Simulation summary

transition-state theory on optB88-vdW//r2SCAN+rVV10 gives the reaction PhSH → S* + C6H5* + H* (in which further bonds part too; PhSH = benzenethiol) on Ru(0001) (clean surface) (cell footprint 1.01 nm², gas pressure set to 10 Pa) (remark: r2SCAN+rVV10 missed its lab check on sticking probabilities; with estimated vibrations) a lg(k/s⁻¹) for the reaction starting from the adsorbed state, 250 °C of 8.4.
transition-state theory on ωB97M-V//r2SCAN+rVV10 gives the reaction imidazole → N2C3H3* + H* (by N-H scission) on amorphous HfO₂ with 6.7×10¹⁴ OH/cm² (cell footprint 1.19 nm², gas pressure set to 10 Pa) (remark: r2SCAN+rVV10 missed its lab check on sticking probabilities; one patch of a glass that a learned potential made; with estimated vibrations) a lg(k/s⁻¹) for the reaction starting from the adsorbed state, 250 °C of 6.5.
transition-state theory on optB88-vdW//r2SCAN+rVV10 gives the reaction RuO2(μ-O)2* + H2 → RuHO(OH)(μ-O)2* on amorphous Si3N4 with 4.3 NH2 and 4.3 NH per nm², carrying the product of RuO4 → RuO4* (with new covalent bonds) (cell footprint 1.16 nm², gas pressure set to 10 Pa) (remark: not checked against measurements; a spin crossing wasn't calculated; its edge-sharing tetrahedra may be unusually reactive; its electronic state is in doubt; one patch of a glass that a learned potential made; the precursor's own reaction is doubtful; the slab has a lower form; with estimated vibrations) a lg(k/s⁻¹) for the reaction starting from the adsorbed state, 250 °C of 1.0.
transition-state theory on HSE06-D3(BJ)//r2SCAN+rVV10 gives the reaction BuNH2 → C4H10N* + H* (by N-H scission, opening one of the surface's Si-O bonds; BuNH2 = butylamine) on amorphous SiO₂ with 4.1×10¹⁴ OH/cm² (cell footprint 1.45 nm², gas pressure set to 10 Pa) (remark: r2SCAN+rVV10 missed its lab check on sticking probabilities; one patch of a glass that a learned potential made; the slab has a lower form; with estimated vibrations) a lg(k/s⁻¹) for the reaction starting from the adsorbed state, 250 °C of -2.4.
transition-state theory on optB88-vdW//r2SCAN+rVV10 gives the reaction MoCp2H2 → MoH2(C5H5)* + C5H5* (MoCp2H2 = bis(cyclopentadienyl)dihydridomolybdenum) at a full inhibitor layer of acetic acid (bound by AcOH → C2H3O2* + ½ H2; 5.6 per nm²) on clean TiN(100) (cell footprint 1.78 nm², gas pressure set to 10 Pa) (remark: not checked against measurements; from a constrained structure, not a true saddle; with estimated vibrations) a lg(k/s⁻¹) for the reaction starting from the adsorbed state, 250 °C of -32.4.
transition-state theory on rev-vdW-DF2//r2SCAN+rVV10 predicts that the reaction Hf(NMe2)4 → Hf(NMe2)3* + NMe2* (Hf(NMe2)4 = tetrakis(dimethylamido)hafnium) at a full inhibitor layer of pyridine (bound by pyridine → C5H4N* + ½ H2; 4.7 per nm²), less one molecule per cell, on Cu(111) (clean surface) (cell footprint 1.48 nm², gas pressure set to 10 Pa) (remark: not checked against measurements; from a constrained structure, not a true saddle; the inhibitors move aside, over an unknown barrier; with estimated vibrations) has a lg(k/s⁻¹) for the reaction starting from the adsorbed state, 250 °C of -18.4.
transition-state theory on rev-vdW-DF2//r2SCAN+rVV10 predicts that the reaction MoCl5 → MoCl4* + Cl* at a full inhibitor layer of benzaldehyde (bound by benzaldehyde → C7H5O* + ½ H2; 2.0 per nm²) on W(110) (clean surface) (cell footprint 1.48 nm², gas pressure set to 10 Pa) (remark: not checked against measurements; an unconfirmed saddle; other bonds change too; the inhibitors move aside, over an unknown barrier; with estimated vibrations) has a lg(k/s⁻¹) for the reaction starting from the adsorbed state, 400 °C of 4.5.
transition-state theory on rev-vdW-DF2//r2SCAN+rVV10 predicts that the reaction O-H* + Mo(PhEt)2 → O-Mo(PhEt)(PhEt·H)* (Mo(PhEt)2 = bis(ethylbenzene)molybdenum) at a full inhibitor layer of acetylacetone (enol) (bound by Hacac + OH* → C5H7O2* + H2O; 3.6 per nm²), less one molecule per cell, on amorphous Al₂O₃ with 7.2×10¹⁴ OH/cm² (cell footprint 1.11 nm², gas pressure set to 10 Pa) (remark: not checked against measurements; a lower path may exist; an unconfirmed saddle; crowded by its periodic images; one patch of a glass that a learned potential made; the slab has a lower form; with estimated vibrations) has a lg(k/s⁻¹) for the reaction starting from the adsorbed state, 250 °C of -17.4.